Calculated properties

Crystal & Space group & Case & Method & Remark & Result \\
\hline
SiSSe & P21/c & +1% uniaxial strain along [001] & DFT (LDA) & - & theoretical band gap E$_{g}$ 2.34 eV \\
rhombohedral ZnPd$_{2}$PtSc$_{4}$ & R$\bar{3}$m & - & DFT-PBEsol & - & average volume per atom 17.5 Å³/atom \\
VMn3Te8 & R-3m & - & r2SCAN+rVV10 & - & E$_{form}$ -0.42 eV per atom \\
TlVF6 & R-3 & - & DFT (r2SCAN) & - & average volume per atom 15.9 Å³/atom \\
Zr4TiTaN6 & Amm2 & +2% biaxial strain in the (100) plane, other dimensions held & DFT (r2SCAN) & - & average nearest-neighbor distance ⟨d$_{NN}$⟩ 2.249 angstrom; distance from titanium to the closest atom in its first coordination shell 2.240 angstrom; maximum distance from Ti to its first-shell neighbors 2.268 angstrom \\
orthorhombic Ni$_{4}$Zr$_{3}$Ge$_{4}$ & Immm & +2.4% biaxial strain in the (001) plane & DFT (r2SCAN) & - & average volume per atom 15.5 Å³/atom \\
orthorhombic Ni$_{4}$Ti$_{2}$HfSb$_{4}$ & Ama2 & on the lattice of HfTi2Pt4Sb4 & hybrid DFT (HSE06) & - & theoretical minimum direct band gap 0.794 eV \\
trigonal Bi$_{2}$Se$_{2}$ICl & P3m1 & - & DD-RSH-CAM & - & theoretical band gap E$_{g}$ 1.53 eV \\
NaCuBrI & P3m1 & on the lattice of AgCuBrI & GW (G₀W₀@HSE06) & - & theoretical band gap E$_{g}$ 3.47 eV \\
tetragonal Cd$_{2}$SnS$_{2}$Se & I4mm & +1.5% biaxial strain in the (110) plane, other dimensions held & SevenNet-0 (machine-learned potential) & doubtful: it relaxed to a cell whose proportions differ from the given one's by over 8% & E(ε) − E(0) 3.237 meV per atom; half-trace of the in-plane stress tensor (compression negative) 1.370 GPa \\
orthorhombic Pd$_{4}$NdLa$_{2}$Mg$_{4}$ & Immm & - & SOGGA & - & theoretical band gap E$_{g}$ 0.00 eV \\
tetragonal zircon bismuth vanadate & I4$_{1}$/amd & - & DFT-PBEsol & - & electron effective mass 1.23 m_e \\
Ga2Al4As3Sb3 & P3m1 & - & DFT (r2SCAN) & - & median energy of optical transitions 4.086 eV \\
cubic Pb$_{3}$SiO & Pm$\bar{3}$m & - & DFT (LDA) & - & theoretical band gap E$_{g}$ 0.00 eV \\
orthorhombic IrAsTe & Pmn2$_{1}$ & - & DFT (r2SCAN) & - & E$_{form}$ -0.50 eV per atom \\
trigonal In$_{3}$NAs$_{2}$ & P3m1 & at 4 GPa & DFT (r2SCAN) & - & average volume per atom 22.7 Å³/atom \\